Q: What does r2SCAN+U give for Sr10CuRu4O20 (I4/m, #87)?
A: The net magnetic moment μ is 0.0 μB/atom.

Q: What does r²SCAN give for TiPt5Be4 (P4/mmm)?
A: The net magnetic moment μ is 0.0 μB/atom.